Compound; Symmetry; Method; Result
CrSb2F; I4/mmm; r²SCAN; "free-carrier plasma energy without interband screening 3.50 eV; lowest principal unscreened plasma frequency 2.78 eV; lowest plasmon excitation energy 15.18 eV; plasmonic quality factor −ε1/ε2 at 633 nm 0.08; αs (opaque sample) 40 %; fraction of daylight transmitted by a 10-nm-thick film 21 %"
Y₈Ge₃Te₄S; R-3m, rhombohedral; r²SCAN+rVV10; "per-atom electron population of the occupied Te(5s) states 1.6; EF-referenced center of mass of the occupied Te 5s partial DOS -12.35 eV; per-atom electron population of the occupied Te(5p) states 4.6; EF-referenced center of mass of the occupied Te 5p partial DOS -3.98 eV; per-atom electron population of the occupied S(3p) states 4.7; EF-referenced center of mass of the occupied S 3p partial DOS -5.09 eV"
tulameenite (FePt₂Cu); -; r²SCAN; "per-atom electron population of the occupied Fe(3d) states 6.4; EF-referenced center of mass of the occupied Fe 3d partial DOS -4.32 eV; per-atom electron population of the occupied Pt(5d) states 9.1; EF-referenced center of mass of the occupied Pt 5d partial DOS -3.80 eV; per-atom electron population of the occupied Cu(3d) states 9.7; EF-referenced center of mass of the occupied Cu 3d partial DOS -2.84 eV"
RbPbInCl6; P-31c; r²SCAN+rVV10; volume 32.5 Å^3/atom
BaAg₄Ga₂; Cmmm, orthorhombic; r²SCAN; "interband part of Im ε(ω) at a photon energy of 3 eV 7.2; interband part of Im ε(ω) at a photon energy of 5 eV 4.5"
VSn₂; Fddd, orthorhombic; r²SCAN; "real part of the dielectric constant at a wavelength of 633 nm 8.3; absorptive part ε2 of the complex permittivity for 633 nm light 26"
NH4GdP4O12; C2/c; r²SCAN shifted to the HSE06 gap; "refractive index in the long-wavelength limit 1.58; ion-clamped dielectric constant 2.50; index of refraction n for 589 nm light 1.59; birefringence Δn at long wavelengths 0.023; birefringence at 589 nm 0.024; Abbe number (νd) 95"
Ba2Cu2AlF12; P-1; r²SCAN; enthalpy of formation -3.17 eV per atom
V2Pd8Cu; C2/m; r²SCAN; "mean atoms-in-molecules (AIM) basin volume for V 10.0 Å3; mean atoms-in-molecules (AIM) basin volume for Pd 15.9 Å3; mean atoms-in-molecules (AIM) basin volume for Cu 11.7 Å3"
SrV(PO4)2; P-1; r²SCAN+U; "mean atoms-in-molecules (AIM) basin volume for Sr 17.5 Å3; mean atoms-in-molecules (AIM) basin volume for V 7.9 Å3; mean atoms-in-molecules (AIM) basin volume for P 2.9 Å3; mean atoms-in-molecules (AIM) basin volume for O 16.2 Å3"
Ca2PdAu; P4/mmm; r²SCAN; theoretical band-gap energy 0.00 eV
CeHfTi₂O₈; I-4, tetragonal; r²SCAN; "E_CB2 − E_CB1 0.00 eV; hole eff. mass 1.9 m_0; mh* (DOS) 4.9 m_0; VB effective density of states at room temperature 2.7e+20 cm⁻³; splitting of the top two valence bands 0.00 eV"